Formula & Symmetry & System & Theory & ΔE vs. the undeformed cell [meV/atom] & Longitudinal stress in uniaxial tension (+) or compression (−) [GPa] \\
\hline
InGa4AlN6 & P3m1 & -2% uniaxial strain along [0001] & GFN1-xTB (tight binding) & 2.803 & -3.343 \\